First-principles data

compound	symmetry	system	method	remark	enthalpy of formation [eV per atom]
Mn₆InGaN₂	P4/mmm, No. 123	-	DFT (PBEsol)	-	-0.3
Hf2Ti3SiCN3	Imm2	-	PET-MAD-S 1.6 (machine-learned potential)	-	-1.3
PtMn₃	Pm-3m, No. 221	-	SevenNet-l3i5 (machine-learned potential)	-	0.0
ZnPbS₂	P4mm, No. 99	-	DFT (PBE)	doubtful: it includes the strain energy of another functional's geometry	-0.4
MoWSe₂Te₂	P3m1, No. 156	-	DFT (PBE)	doubtful: it includes the strain energy of another functional's geometry	-0.3
Al₂SbBi	Pm, No. 6	ordering with Pm symmetry, 56% of pairs unlike	PET-OMat-S (machine-learned potential)	-	0.0
PbSnO₂	P4mm, No. 99	-	DFT (LDA)	doubtful: it includes the strain energy of another functional's geometry	-1.4
LiAgP₂Te₆	C2, No. 5	-	DFT (PBE)	doubtful: it includes the strain energy of another functional's geometry	0.0